compound  case  functional  remark  formation energy w.r.t. CH₄(g) + H₂(g) [eV]  change in E_ads with respect to the pristine surface (positive = less strongly bound) [eV]
adsorbed CCHCHCHC(C)CHC on Ru(0001) with preadsorbed O at 3.9 atoms/nm²  A = 1.02 nm²  r²SCAN+rVV10//rev-vdW-DF2  the same calculation in rev-vdW-DF2 missed its lab check on clean surfaces  9.39  1.08